Computed values

hydrogen-containing amorphous carbon (36 at.% H, cell formula C96H54), reaction C=C + NH3 → C(NH2)-CH of one molecule with one C=C bond, at one 1.32 Å bond picked as typical, with the attacked C bonded to 3 C, and the double bond's other C to 3 C at angles of 116° and 126° to the bond, in the product by r²SCAN+rVV10 (remark: the glass is a bond-switching model) => partial charge of the attacked carbon from Bader analysis 0.36 e, atoms-in-molecules charge of the double bond's other C 0.02 e, Bader charge q of the N from the incoming molecule -1.09 e, QTAIM charge of the transferred H atom 0.01 e